crystal  system  functional  remark  result
the reaction Hf(MeCp)2(NH3)* → Hf(MeCp)(NH3)* + (MeCp)* on Hf/N-terminated HfN(100)  -  harmonic transition-state theory on optB88-vdW//rev-vdW-DF2  the same calculation in rev-vdW-DF2 missed its lab check on barriers  log10 of the forward rate constant in s⁻¹ (200 °C) 8.3; log10 of the forward rate constant in s⁻¹ (300 °C) 9.4; log10 of the forward rate constant in s⁻¹ (400 °C) 10.2; log10 of the backward rate constant in s⁻¹ (300 °C, per site at unit coverages) 1.0
transfer of H from adsorbed Ir(Me-amd)(CO)₂ to the surface, giving Ir(CH₃NC(CH₃)NCH₂)(CO)₂* and H*, on Ir(111) carrying 6.2 CN per nm²  1.61 nm² cell, Me-amd: N,N'-dimethylacetamidinate  harmonic transition-state theory on rev-vdW-DF2  this method missed its lab check on clean surfaces' barriers; the layer rearranges into a higher form than its reference, and a lower one may exist; the search may have missed a lower arrangement of the layer  log10 of the forward rate constant in s⁻¹ (200 °C) 1.7; log10 of the forward rate constant in s⁻¹ (300 °C) 3.3; log10 of the forward rate constant in s⁻¹ (400 °C) 4.4; log10 of the reaction probability per collision from the gas (300 °C, if the layer doesn't block it) 0.0
reaction AlHCl₂* → AlHCl* + Cl* on Al-terminated D023-ZrAl₃(110)  -  harmonic transition-state theory on RPBE//rev-vdW-DF2  -  log10 of the forward rate constant in s⁻¹ (200 °C) 10.2; log10 of the forward rate constant in s⁻¹ (300 °C) 10.6; log10 of the forward rate constant in s⁻¹ (400 °C) 11.0; log10 of the backward rate constant in s⁻¹ (300 °C, per site at unit coverages) 10.7; log10 of the reaction probability per collision from the gas (300 °C) 0.0
reaction Ru(hfac)2(CO)2* → Ru(hfac)(CO)2* + hfac* on Ru(0001) precovered with 23.9 B per nm²  1.59 nm² cell, hfac: hexafluoroacetylacetonate  harmonic transition-state theory on rev-vdW-DF2  this method missed its lab check on clean surfaces' barriers; the surface itself rearranges; the search may have missed a lower arrangement of the layer; only an estimate, as no saddle converged; may be too fast, as any rise to the separated fragments isn't counted  log10 of the forward rate constant in s⁻¹ (200 °C) 2.5; log10 of the forward rate constant in s⁻¹ (300 °C) 4.6; log10 of the forward rate constant in s⁻¹ (400 °C) 6.1; log10 of the reaction probability per collision from the gas (300 °C) -5.4